Calculated properties

Within r²SCAN, ordered CaPdGa0.5Al0.5 in Ibam, no. 72 is found to have an imaginary dielectric function ε_2 (interband only) at 3 eV of 5.2 and an imaginary dielectric function ε_2 (interband only) at 5 eV of 4.1.
Mg5RhAu4 in P4/mmm, no. 123 was studied in r²SCAN, where its imaginary dielectric function ε_2 (interband only) at 3 eV equals 5.9 and its imaginary dielectric function ε_2 (interband only) at 5 eV equals 2.6.
Pt8In2As in P4/mmm, no. 123 was studied in r²SCAN, where its imaginary dielectric function ε_2 (interband only) at 0.5 eV equals 37, its imaginary dielectric function ε_2 (interband only) at 0.75 eV equals 27, its imaginary dielectric function ε_2 (interband only) at 1 eV equals 35, its imaginary dielectric function ε_2 (interband only) at 1.25 eV equals 39, its imaginary dielectric function ε_2 (interband only) at 1.5 eV equals 54 and its imaginary dielectric function ε_2 (interband only) at 2 eV equals 34.
Within r²SCAN, ScTiCu in P4/nmm, no. 129 is found to have an imaginary dielectric function ε_2 (interband only) at 0.5 eV of 32, an imaginary dielectric function ε_2 (interband only) at 0.75 eV of 38, an imaginary dielectric function ε_2 (interband only) at 1 eV of 45, an imaginary dielectric function ε_2 (interband only) at 1.25 eV of 33, an imaginary dielectric function ε_2 (interband only) at 1.5 eV of 21 and an imaginary dielectric function ε_2 (interband only) at 2 eV of 20.
Within r²SCAN, MgNiIr2 in Cm, no. 8 is found to have an imaginary dielectric function ε_2 (interband only) at 3 eV of 16 and an imaginary dielectric function ε_2 (interband only) at 5 eV of 6.4.
Within r²SCAN, ZrOs in Pm-3m, no. 221 is found to have an imaginary dielectric function ε_2 (interband only) at 3 eV of 25 and an imaginary dielectric function ε_2 (interband only) at 5 eV of 15.
Within r²SCAN, LaZn2Al3 in C2/m, no. 12 is found to have an imaginary dielectric function ε_2 (interband only) at 0.5 eV of 98, an imaginary dielectric function ε_2 (interband only) at 0.75 eV of 61, an imaginary dielectric function ε_2 (interband only) at 1 eV of 50, an imaginary dielectric function ε_2 (interband only) at 1.25 eV of 45, an imaginary dielectric function ε_2 (interband only) at 1.5 eV of 39 and an imaginary dielectric function ε_2 (interband only) at 2 eV of 30.
Within r²SCAN, CuHf4N3 in R-3m, no. 166 is found to have an imaginary dielectric function ε_2 (interband only) at 0.5 eV of 89, an imaginary dielectric function ε_2 (interband only) at 0.75 eV of 76, an imaginary dielectric function ε_2 (interband only) at 1 eV of 65, an imaginary dielectric function ε_2 (interband only) at 1.25 eV of 39, an imaginary dielectric function ε_2 (interband only) at 1.5 eV of 25 and an imaginary dielectric function ε_2 (interband only) at 2 eV of 16.
Within r²SCAN, TiRuPt in Cm, no. 8 is found to have an imaginary dielectric function ε_2 (interband only) at 3 eV of 31 and an imaginary dielectric function ε_2 (interband only) at 5 eV of 9.0.
Within r²SCAN, U2Os2Zn in Immm, no. 71 is found to have an imaginary dielectric function ε_2 (interband only) at 0.5 eV of 79, an imaginary dielectric function ε_2 (interband only) at 0.75 eV of 48, an imaginary dielectric function ε_2 (interband only) at 1 eV of 40, an imaginary dielectric function ε_2 (interband only) at 1.25 eV of 36, an imaginary dielectric function ε_2 (interband only) at 1.5 eV of 34 and an imaginary dielectric function ε_2 (interband only) at 2 eV of 28.
Ca6Si2ON in Fm-3m was studied in r²SCAN, where its imaginary dielectric function ε_2 (interband only) at 0.5 eV equals 5.4, its imaginary dielectric function ε_2 (interband only) at 0.75 eV equals 3.0, its imaginary dielectric function ε_2 (interband only) at 1 eV equals 2.3, its imaginary dielectric function ε_2 (interband only) at 1.25 eV equals 1.7, its imaginary dielectric function ε_2 (interband only) at 1.5 eV equals 1.0 and its imaginary dielectric function ε_2 (interband only) at 2 eV equals 2.0.
La3Cu4As4O2 in I4/mmm was studied in r²SCAN, where its imaginary dielectric function ε_2 (interband only) at 3 eV equals 12 and its imaginary dielectric function ε_2 (interband only) at 5 eV equals 6.4.